Calculated properties

O at the asymmetric 31° grain boundary (-5 -3 4)/(-3 2 1) in θ-CuAl2, lowest arrangement found, 1.81 solute atoms per nm²
functional: r2SCAN meta-GGA
remark: not checked against measurements
average segregation energy per impurity atom with respect to its preferred site in bulk CuAl2 (negative = favourable): -0.26 eV